Simulation summary

According to GLLB-SC, Ga2PAs [Cm] (+1.6% uniaxial strain along [001]) has an electron band mass of 0.17 m0.
According to DFT (LDA), Cd4STe2Se [Pmm2] has an electron band mass of 0.05 m0.
According to r2SCAN+rVV10, BaHfTi2O7 [Imma] has an electron band mass of 0.93 m0.
At the rVV10 level, GaAlB2P4 [Pmm2] shows an electron band mass of 0.71 m0.
According to DFT-r2SCAN, HfSnO₄ [P4/nbm] has an electron band mass of 0.43 m0.
At the r2SCAN+D3(BJ) level, CaMg₂Bi₂ [P3̄m1] (ε_[0001] = +3%, uniaxial) shows an electron band mass of 0.07 m0.
At the DFT-r2SCAN level, Sr₂HfTiO₆ [Amm2] shows an electron band mass of 1.92 m0.
According to DFT-PBEsol, Y₂GeO₅ [C2/c] ((100) plane strained biaxially by +2.4%, remaining dimensions unchanged) has an electron band mass of 0.45 m0.
At the DFT-PBEsol level, Sc₂InAlN₄ [R3m] shows an electron band mass of 0.42 m0.
At the LDA+U level, AuAlTi₂O₆ [Pmm2] (pressurized to 5 GPa) (remark: doubtful) shows an electron band mass of 1.46 m0.
When SiC (α, wurtzite, P63mc) is measured, the electron mass is 0.6 m_e. At the DFT-r2SCAN level, 14H-SiC shows an electron band mass of 0.46 m0.
According to PW91, SrIn₂S₄ [Cccm] ([010]–[100] shear strain: +4.5%) (remark: doubtful) has an electron band mass of 0.28 m0.